formula & space group & functional & E_form [eV/atom] \\
\hline
Ba2UN3 & C2/c & DFT-r2SCAN & -1.18 \\